Compound, Space group, System, Method, Remark, Result
Nb, Im-3m, "O–vacancy complex, oxygen with 5 Nb in its first coordination shell", r2SCAN+rVV10 on rescaled r2SCAN geometries, not checked against measurements, "binding energy of interstitial oxygen to the vacancy excluding ZPE (positive for attraction) 0.77 eV; trapping energy of interstitial oxygen at the vacancy (positive if trapping is favourable, including r2SCAN zero-point energy) 0.78 eV"
GaN:Be (P6₃mc) with [Be] = 6.1×10²⁰ cm⁻³ (1.39% of Ga sites), -, "neutral dopants in a periodic supercell, undoped r2SCAN lattice parameters, without SOC", r2SCAN, not checked against measurements, "change in VBM energy due to doping, with the host atom cores as reference 0.051 eV; remaining spectral weight at the top of the valence band 93 %; fraction of the valence band edge state on beryllium 0.3 %; dopant-induced CB edge shift (host-core reference) 0.042 eV; spectral weight P_Km(k) of the conduction band edge state 100 %; CBM weight on Be 0.2 %"